| Crystal | Space group | System | Theory | Calculated Eg [eV] |
|---|---|---|---|---|
| rhombohedral KClF2 | R-3m, no. 166 | - | r2SCAN+D3(BJ)-ATM | 3.73 |
| (11-20)-oriented rhombohedral Cd3Hg2S2Te3 surface | R3m, no. 160 | 8.8 Å thick layer | HISS | 2.09 |
| orthorhombic BaTeI | Immm, no. 71 | - | DFT-HSE06 | 1.78 |
| monoclinic Rh3Cu7 | C2/m, no. 12 | - | r2SCAN+D3(BJ)-ATM | 0.00 |
| monoclinic ZrPdGe | P2_1/m, no. 11 | - | DFT-PBEsol | 0.00 |
| tetragonal aluminum monoxide (AlO) | I4/mmm, no. 139 | - | DFT-HSE06 | 3.70 |
| K2NiF4-type barium orthostannate | - | - | HSE12 | 4.91 |
| Ti6V6Mn2Cu | Fmmm | - | HISS | 0.00 |